First-principles data

C₆H₆N₂O₄S in Cc, No. 9 | AK13 | computed band gap 3.21 eV
CsCl-type RhIn in Pm-3m, +3% biaxial strain in the (001) plane | r²SCAN | density 10.68 g/cm³ | mean distance to the nearest neighbour 2.804 Å | shortest distance from Rh to its first shell of neighbours 2.804 Å | longest distance from Rh to its first shell of neighbours 2.804 Å | strain normal to the (001) plane -3.498 %